Simulation summary

## Y4As3 [R-3m]
r2SCAN meta-GGA results
λ⟨ω²⟩ (r2SCAN): 53 meV²
r2SCAN logarithmically averaged phonon energy ħω_log: 12.1 meV

## Sc3Bi2Se [Fddd]
r2SCAN meta-GGA results
λ⟨ω²⟩ (r2SCAN): 95 meV²
ωln: 16.0 meV

## LiTb3Ir2 [P-3m1]
r2SCAN meta-GGA results
λ⟨ω²⟩ (r2SCAN): 78 meV²
r2SCAN logarithmically averaged phonon energy ħω_log: 11.7 meV

## Ti4Ta2C5 [C2/m]
r2SCAN meta-GGA results
λ⟨ω²⟩ (r2SCAN): 870 meV²
r2SCAN logarithmically averaged phonon energy ħω_log: 40.1 meV
μ₀H_c(0 K): 0 mT